Simulation summary

Compound  System  Functional  Remark  Result
amorphous indium gallium oxide with an atomic In:Ga ratio of 2:1  24 Ga atoms, defect-free, melt-quenched sample 6  r²SCAN  not checked against measurements; a learned potential made the glass  initial-state ΔBE(Ga 1s), avg. of the 11 atoms bonded to 4 O vs. avg. of all Ga -0.06 eV; initial-state ΔBE(Ga 1s), avg. of the 12 atoms bonded to 5 O vs. avg. of all Ga 0.07 eV
non-crystalline In–Ga–Zn oxide with [In]:[Ga]:[Zn] = 3:1:1  14 Ga atoms, defect-free, melt-quenched sample 6  r²SCAN  not checked against measurements; a learned potential made the glass  initial-state ΔBE(Ga 1s), avg. of the 10 atoms bonded to 4 O vs. avg. of all Ga -0.04 eV; initial-state ΔBE(Ga 1s), avg. of the 4 atoms bonded to 5 O vs. avg. of all Ga 0.11 eV